DFT results

Formula	Space group	Theory	Remark	Maximum phonon frequency at Γ with the non-analytical term correction [cm-1]
AlTi4N3	P63/mmc	PBE+D3	the same as without the splitting, since it is a metal in PBE+D3	625